{"compound": "reaction Ti(HN(CH3)2)(N(CH3)2)Cp(NH)* → Ti(N(CH3)2)Cp(NH)* + HN(CH3)2* on N/Ti-terminated TiN(100)", "method": "harmonic transition-state theory on optB88-vdW//rev-vdW-DF2", "remark": "the same calculation in rev-vdW-DF2 missed its lab check on barriers", "lg(k_fwd/s⁻¹) at 200 °C": 10.6, "lg(k_fwd/s⁻¹) at 300 °C": 11.2, "lg(k_fwd/s⁻¹) at 400 °C": 11.5, "log10 of the backward rate constant in site⁻¹ s⁻¹ at 300 °C and unit coverages": -0.6}
{"compound": "CO2 adsorbed on Ge(100)-(2×1), with one OH and one H on each dimer, and every OH on the same side of the row", "system": "coverage 0.78 per nm², intact", "method": "HSE06-D3//r²SCAN+rVV10", "remark": "not checked against measurements", "electronic adsorption energy ΔE_ads, exothermic negative [eV]": -0.31}
{"compound": "HCOOH* dissociation to CHOH* + O* on C6H6/Mo(321) with 1.2 C6H6 species/nm²", "system": "1.67 nm² surface supercell", "method": "optB88-vdW//rev-vdW-DF2", "remark": "the same calculation in rev-vdW-DF2 missed its lab check on clean surfaces' barriers", "activation energy from the adsorbed reactant [eV]": 0.48, "reverse barrier height, Eb,rev, from products at infinite separation on the surface [eV]": 1.70}
{"compound": "Pt(CH3)2 + GeH4 → PtH(GeH3)(CH3)2 (gas phase, oxidative addition)", "method": "collision theory for hard spheres 5 Å across", "remark": "not checked against measurements; no saddle was found, and the real rate may be far lower; may be far slower at low pressure", "upper bound on log10 k_HPL at 100 °C (k in cm³/molecule/s)": -9.5, "upper bound on log10 k_HPL at 200 °C (k in cm³/molecule/s)": -9.5, "upper bound on log10 k_HPL at 300 °C (k in cm³/molecule/s)": -9.4, "upper bound on log10 k_HPL at 400 °C (k in cm³/molecule/s)": -9.4}
{"compound": "cyclo-C(CO)CHCHCHCH adsorbed on Rh(100)", "method": "RPBE//rev-vdW-DF2", "remark": "the same calculation in rev-vdW-DF2 missed its lab check", "adsorbate binding energy (negative = attractive) [eV]": -2.25, "formation energy (gas-phase references: H2O, CH4, H2) [eV]": 7.53}
{"compound": "Janus monolayer of SnS-type Ge2SSe with the GeS half above and the GeSe half below", "system": "in a form that is relaxed from a start with the two planes slid opposite ways, and the metals close together between the chalcogens, on the polar form's lattice", "method": "r²SCAN", "remark": "not checked against measurements; the gap closes away from the polar form, so it's sensitive to the k-mesh", "relative energy E_rel with the polar configuration as reference [meV per 4-atom cell]": 8.43}
{"compound": "ordered Hf0.5Zr0.5O2", "space_group": "No. 7", "system": "W_{Hf}-F_{O} pair, polar orthorhombic phase, Hf and Zr in alternate (001) planes, charge 0, spin 3/2, on the O site with 2 Hf and 1 Zr at a mean 2.11 Å, about C1 symmetry, nucleus: W with 5 O at 2.04 to 2.16 Å and 1 F at 2.20 Å, part of the defect and with the most spin", "method": "DD-PBE0 on HSE06 geometries", "remark": "transition-metal guests' couplings missed their lab check; much of the isotropic part may be the PAW potential's error; the PAW potential made test molecules' isotropic parts too large; the orbital term is left out, and may be large; the isotropic part lacks core polarization", "¹⁸³W isotropic hyperfine coupling constant [MHz]": -152}
{"compound": "Ir(111), with a quarter layer of O in fcc hollows (2×2)", "system": "surface O atom (bonded to Ir, and to Ta of the adsorbate; 0.7 Å above the adsorbate-free surface's top heavy atom) beside intact adsorbed TaF5, coverage 0.98 per nm²", "method": "r²SCAN on r²SCAN+rVV10 geometries", "remark": "a bond of the surface opens", "ground-state Bader charge of O [e]": -1.00, "Bader charge of O with the core hole (hole charge included) [e]": -0.67}
{"compound": "oxidative attack of H2SO5 on the Si–Si bond of SiHF2–SiH3 (a cluster representing silicon) in water", "system": "3 extra waters included explicitly, relative to the preassociated etchant at 1 M, multistep oxidation path", "method": "r²SCAN-D4/SMD//B3LYP-D4", "remark": "this method missed its lab check", "overall free-energy barrier ΔG‡ (25 °C, largest climb from the reactants or any earlier minimum) [kJ mol⁻¹]": 39.0, "log10 k (Eyring, per bond, k in s⁻¹, 25 °C, 1 M preassociated etchant)": 6.0}
{"compound": "H-doped ZnO (P63mc, 1.39% of O sites substituted, 5.9×10²⁰ cm⁻³)", "system": "periodically repeated neutral dopants, lattice constants fixed at the undoped r2SCAN values, no SOC", "method": "r²SCAN", "remark": "the same calculation in HSE06 missed its lab check", "calculated band gap change of the undoped host at the same electron concentration in a jellium background [eV]": -0.012, "optical bandgap increase of the undoped host with as many excess electrons in a homogeneous neutralizing background [eV]": 0.947, "optical effective mass of the undoped host with the same number of electrons added in a jellium background [m_e]": 0.395, "unscreened plasma energy ħω_p of the undoped host at the same electron density in jellium [eV]": 1.43}
{"compound": "Sc-N bond breaking by F⁻(aq) in ScN modeled as a Sc(OH)F(H2O)-NHSc(OH)2(H2O) cluster", "system": "3 additional explicit H₂O, etchant at 1 mol L⁻¹, path starting with binding of the new group at the metal center", "method": "ωB97M-V/SMD//B3LYP-D4", "remark": "this method missed its lab check; the metal has fewer neighbors than in many solids, so may react far more easily than its film; the metal may hold too few waters; ωB97M-V's barriers on metals are below measured ones; forms with a further bridge, which can be much lower, were left out", "overall free-energy barrier ΔG‡ (25 °C, largest climb from the reactants or any earlier minimum) [kJ mol⁻¹]": 46.5, "log₁₀(k_TST/s⁻¹) per bond (25 °C, [etchant] = 1 M)": 4.6}
{"compound": "regular Ga-O bond near the interface of Al2SiO5-covered GaN(0001)", "system": "0.1 Å into the amorphous Al2SiO5 from interface 1, the Ga face, (0001), of GaN against Al2SiO5, total charge 0, reaction: Ga-O + H2 → Ga-H + H-O", "method": "RPBE", "remark": "one path at one site in one model; not checked against measurements", "forward activation energy [eV]": 1.25}
{"compound": "Cu", "space_group": "Fm-3m", "system": "cleavage through a sheet of Rh on Cu sites in the (100) plane, 3.92 Rh per nm² or 1 per 4 primitive cells of the plane, neutral cell, cut between atomic planes 1.79 Å apart", "method": "PBEsol on rescaled r²SCAN geometries", "remark": "not checked against measurements", "relaxed work of separation W_sep (both surfaces combined) [J/m^2]": 3.91}
{"compound": "tetragonal HfO2 in P42/nmc with Sr at 3.12% of the cation sites, compensating O vacancies at 1.56% and non-compensating O vacancies at 3.12% of the O sites", "system": "fully relaxed Hf31SrO61 supercell, one special quasi-random structure", "method": "r²SCAN", "remark": "not checked against measurements; the tetragonal cell is distorted, and is tetragonal only on average", "shortest cell edge in the pseudocubic setting [angstrom]": 5.084, "second-longest pseudocubic lattice parameter [angstrom]": 5.094, "longest pseudocubic lattice constant [angstrom]": 5.159}
{"compound": "low-cristobalite SiO2(101) (single-silanol coverage: 4.9 nm⁻²)", "system": "loss peak (mostly the Si-O stretch of O bonded to Hf and Si) in the infrared difference spectrum (after less before, reacting groups only, field normal to the surface, 20 cm-1 line width) of the step O-HfCl3* + MeOH → O-HfCl2(OMe)* + HCl (earlier: HfCl4 binds at O-H and loses Cl as HCl), 1.6 nm² supercell", "method": "r²SCAN+rVV10", "remark": "such values missed their lab check in r2SCAN+rVV10; the product may have lower forms", "harmonic frequency ω [cm-1]": 1027}
{"compound": "SiH3N(CH3)2 adsorbed on Ru/Si-terminated CsCl-type RuSi(110) precovered with 7.2 Cl per nm²", "system": "0.97 nm² surface supercell", "method": "r²SCAN+rVV10//rev-vdW-DF2", "remark": "the same calculation in rev-vdW-DF2 missed its lab check on clean surfaces; the surface itself rearranges; the layer rearranges into a higher form than its reference, and a lower one may exist; it may split as it lands", "change in adsorption energy relative to the clean surface (positive = weaker binding) [eV]": 1.00}
{"compound": "antiferrodistortive SrTiO3", "system": "vanadium dopant on a Ti site, spin state with total moment 1 μB for defect charge 0 and 2 μB for defect charge -1", "method": "r²SCAN", "remark": "depends on the cell's size; may include a distortion of the host itself; such values missed their lab check", "emission FWHM at 0 K for hole capture in charge state -1 [eV]": 0.42}
{"compound": "amorphous In-Ga-O with In:Ga = 1:1", "system": "O atom (bonded to 3 Ga; 2.98 Å from the defect) at interstitial H (charge +1; as a hydroxyl; nearest metals Ga at 2.5 Å, In at 2.6 Å, Ga at 2.6 Å, Ga at 2.7 Å and In at 2.8 Å)", "method": "r²SCAN", "remark": "such values missed their lab check; a learned potential made the glass; includes a lasting rearrangement of the glass", "nuclear quadrupole coupling constant C_Q of ¹⁷O [MHz]": 5.38, "quadrupolar asymmetry": 0.45}
{"compound": "hexagonal MoS2 (molybdenum sulfide)", "space_group": "No. 194", "system": "2H, uniaxial tensile stress along [10-10]", "method": "r²SCAN+rVV10", "separation of the molybdenum–sulfur neighbours most extended by the load at 27.5% applied tensile strain [angstrom]": 2.806, "separation of the molybdenum–sulfur neighbours most extended by the load at 30% applied tensile strain [angstrom]": 2.875}
{"compound": "monoclinic ZrO2", "space_group": "No. 14", "system": "Ta_{Zr}-La_{Zr} pair, charge +1, spin 1/2, about C1 symmetry, nucleus: Zr with 7 O at 2.01 to 2.71 Å, 2.71 Å from the atom with the most spin", "method": "HSE06", "remark": "not checked against measurements; a lower, rearranged state exists; the sign means little, as η is near 1", "CQ(⁹¹Zr) [MHz]": -26.1, "η_EFG": 0.91}
{"compound": "CH3NCH2(a) → CH2NCH2(a) + H(a) on the Pt(111) facet", "method": "optB88-vdW//rev-vdW-DF2", "remark": "not checked against measurements", "ΔE of reaction with adsorbates at infinite separation [eV]": 0.09}
{"compound": "unpassivated clean AlAs(110) surface", "system": "reaction Ga(C2H5)3(g) → Ga(C2H5)2* + C2H5* (dissociative adsorption; Ga(C2H5)2 goes to the As atom and C2H5 to the Al atom) at two bonded surface atoms (bare Al and bare As), surface cell area 1.36 nm²", "method": "ωB97M-V//r²SCAN+rVV10", "remark": "r2SCAN+rVV10 missed its lab check on barriers; a lower path may exist", "Ea (relative to the adsorbed state) [eV]": 0.22, "apparent barrier referenced to separated reactants [eV]": -1.35, "Ea,rev [eV]": 0.66, "overall activation energy, largest rise from any state to a later one [eV]": 0.22}
{"compound": "β-Si3N4", "system": "Zn_{i}, direction-averaged, at a neutral defect density of 1e20 cm^-3", "method": "HSE06 (partly with r²SCAN force constants) + T-matrix and Boltzmann transport", "remark": "the same calculation in r2SCAN missed its lab check; this method makes the pure crystal's conductivity far too high; rough, as an atom is too loosely held to be harmonic", "lattice thermal conductivity at 300 K with defect scattering from force-constant changes only (defect mass neglected) [W m⁻¹ K⁻¹]": 124}
{"compound": "Si(110) surface with all other sites capped by H", "system": "band of the bend of SiH bonded to three Si (the higher in wavenumber of 2 such; 2 modes per cell) at the reacting site after the step Ge2H6(g) → GeH3* + GeH3* (at two bonded surface atoms (bare Si and bare Ge)), 1.3 nm² supercell", "method": "GGA-PBEsol", "remark": "not checked against measurements; the product may have lower forms; rough, from few k-points", "IR intensity per cell summed over both in-plane directions [km/mol]": 560}